First-principles data

CuPt4Ni4 in I4/mmm, No. 139, -3% biaxial strain in the (110) plane
functional: EAM (force field)
strain energy: 12.13 meV atom⁻¹
⟨σ_∥⟩ (tension positive): -5.516 GPa

KNaTl2Cl8 in I-4, -3% uniaxial strain along [100], other dimensions held
functional: GGA-PBEsol
strain energy: 2.610 meV atom⁻¹
stress along the uniaxial loading direction (positive for tension): -0.869 GPa